Sc3Au (space group Pm-3n, No. 223) by r²SCAN+SOC -> formation energy per atom -0.42 eV per atom
MoTaNb2C2 (space group P3m1, No. 156) by PBEsol+DMFT -> largest persistent d-electron local moment in the paramagnet 0.074 μB, highest instantaneous on-site magnetic moment of the d electrons 1.744 μB, effective mass enhancement 1.068
ordered Sn0.25Ge0.5Si0.25O2 (space group C2/m, No. 12) by DFT (r2SCAN) (remark: without LO-TO splitting) -> maximum zone-center phonon frequency (no LO-TO splitting) 850 1/cm
W5TaN6 (space group P3m1, No. 156) by PET-OMat-S (machine-learned potential) -> K0 293 GPa
Y2IrSi (space group Amm2), +1% uniaxial strain along [001] by PET-OMat-S (machine-learned potential) (remark: without LO-TO splitting) -> maximum zone-center phonon frequency (no LO-TO splitting) 312 1/cm
ordered Sn0.1Ge0.3Si0.6 (space group I-4m2, No. 119), -3% strain applied along the [110] axis by DFT (r2SCAN) -> strain energy 6.951 meV atom⁻¹, tension-positive uniaxial stress -3.270 GPa
BaCaAu2AsP (space group C2/m) by DFT (r2SCAN) -> maximum zone-centre vibrational frequency of the computational cell 274.2 1/cm, excess enthalpy over a mechanical mixture of P-3m1 BaCaAu2As2 and P-3m1 BaCaAu2P2 -0.352 meV atom⁻¹
KNaLiSb (space group R3m, No. 160), at the lattice parameters of KNaLiAs by PBEsol+D3(BJ) -> density of states within about 0.2 eV of the Fermi energy 0.064 states/eV per atom
Y3ScO6 (space group R-3) by r²SCAN+D3(BJ) -> static relative permittivity 12.9
GaAl3As4 (space group P3m1) by DFT-PBEsol -> volume 22.8 Å^3/atom
Ti2ZnN MAX phase by MACE-MPA-0 (machine-learned potential) -> formation energy per atom -1.06 eV per atom
C (space group Fd-3m) by DD-RSH-CAM -> calculated direct gap Eg,dir 7.679 eV; vs experiment: smallest direct gap = 7.3 eV (diamond, 298 K)
6H-zinc sulphide, under 4.5 GPa by AM05 -> calculated bandgap 2.43 eV; vs experiment: ZnS (6H, P63mc) at ambient pressure: band gap = 3.84 eV
VZrS3Te (space group P3m1, No. 156), at the lattice parameters of HfZrS3Te by r²SCAN+D3(BJ) -> density of states within about 0.2 eV of the Fermi energy 0.364 states/eV per atom, DOS spin polarization near EF 79.01 %, maximum site-projected spin moment 1.531 μB
Fr2PdH6 (space group Fm-3m, No. 225) by DFT (r2SCAN) -> directionally averaged hole effective mass (harmonic mean) 1.776 m0
Li2GeSe3 (space group Imm2, No. 44) by PET-OMAD-S (machine-learned potential) -> volume 23.1 Å^3/atom